NiAl (Pm-3m), hydrostatic tensile loading / DFT-r2SCAN (remark: past the first instability in r2SCAN) / σ_hyd (tensile, mean linear strain 10%): 27.1 GPa / σ_hyd (tensile, mean linear strain 12%): 28.6 GPa / σ_hyd (tensile, mean linear strain 14%): 29.3 GPa / σ_hyd (tensile, mean linear strain 16%): 29.4 GPa / σ_hyd (tensile, mean linear strain 18%): 29.0 GPa / σ_hyd (tensile, mean linear strain 20%): 28.4 GPa
AlH3 adsorbed on Mo(110) / optB88-vdW//rev-vdW-DF2 (remark: the same calculation in rev-vdW-DF2 missed its lab check; some starts fell apart, so it may be short-lived) / binding energy to the surface (negative if bound): -3.09 eV / E_f relative to Al(s) and H2(g): -1.88 eV
MoO2(NH2)Br2 bound to the (001) face of β-Mo2N terminated by both molybdenum and nitrogen / optB88-vdW//rev-vdW-DF2 (remark: the same calculation in rev-vdW-DF2 missed its lab check) / formation energy relative to Mo(s), HBr(g), NH3(g), H2O(g) and H2(g): -6.94 eV
Ba5Ga5Pb (P-6m2), r2SCAN-optimized geometry / DFT-HSE06 / average carrier speed at the Fermi level: 5.23 ×10⁵ m/s
gas-phase DEA reaction CoO2 + e⁻ → CoO + O⁻ / r2SCAN-D4//ωB97X-D3(BJ) (remark: not checked against measurements; a ground state's spin is unsure) / E_th (thermochemical, 0 K): 2.38 eV
V_Ru on hcp Ru(10-11), unreconstructed surface, lowest-energy termination / PBEsol + transition-state theory with r2SCAN vibrations (remark: the same calculation in r2SCAN missed its lab check on pure metals' adatoms) / base-10 logarithm of the defect diffusion coefficient (cm²/s) parallel to [010] at 300 °C: -11.9 / log10(δD_s / cm³ s⁻¹) at 100 °C along [010]: -42.6 / log10(δD_s / cm³ s⁻¹) at 300 °C along [010]: -30.9 / log10(δD_s / cm³ s⁻¹) at 400 °C along [010]: -27.7
a free-standing (111) film of 2 cation layers cut from polar orthorhombic (Pca21) HfO2, polar axis c, bare / one-shot HSE06 on r2SCAN+rVV10 orbitals and geometries (remark: not checked against measurements) / bulk energy difference ΔE, parent phase minus monoclinic (P21/c) phase: 71.9 meV per cation
non-crystalline SiO2 of normal mass density from a bond-switching simulation, one He atom, static, min.-energy site, 1 cell, d(center–nearest atom) = 3.07 Å in pristine glass, min. contact d(He···O) = 3.08 Å / r2SCAN+rVV10 (remark: the glass is a bond-switching model) / Bader effective charge of helium: -0.01 e / max. atomic displ. (host atoms): 0.02 Å / deformation energy of the glass: 0.00 eV